Calculated properties

Compound & Case & Functional & Result \\
\hline
beta-SiC & beryllium replacing silicon (BeSi), 3C polytype, charge -1, spin 1/2, about C3v symmetry, nucleus: C with 1 Be at 1.82 Å and 3 Si at 1.85 to 1.86 Å, 3.22 Å from the atom with the most spin, mean of 3 alike & PBEsol on HSE06 geometries & isotropic ¹³C hyperfine coupling a 6.33 MHz; axial ¹³C hyperfine coupling b (A∥ = a + 2b) 4.53 MHz; net spin on the atom (in its Voronoi cell) 0.042 electrons \\
diamond (C) & substitutional beryllium next to substitutional aluminum (BeC–AlC), charge 0, spin 1/2, about Cs symmetry, nucleus: C with 4 C at 1.53 to 1.54 Å, 2.41 Å from the atom with the most spin, mean of 2 alike & hybrid DFT (HSE06) & isotropic ¹³C hyperfine coupling a 18.3 MHz; axial ¹³C hyperfine coupling b (A∥ = a + 2b) 5.09 MHz; net spin on the atom (in its Voronoi cell) 0.035 electrons; net s spin on the atom (in its PAW sphere) 0.003 electrons; net p spin on the atom (in its PAW sphere) 0.025 electrons \\